DFT results

Task: estimate the r2SCAN+SOC result for PdTa6V2 [Immm] (+1% uniaxial strain along [010]).
Answer: mean density of states in a window of roughly ±0.2 eV centred on E_F 0.872 states/eV per atom

Task: estimate the r2SCAN+D3(BJ) result for HfTaTeSSe2 [C2/m] (+0.8% biaxial strain in the (010) plane).
Answer: mean density of states in a window of roughly ±0.4 eV centred on E_F 0.369 states/eV per atom, E(ε) − E(0) 0.684 meV atom⁻¹ and mean in-plane stress σ_∥ (positive = tensile) 0.639 GPa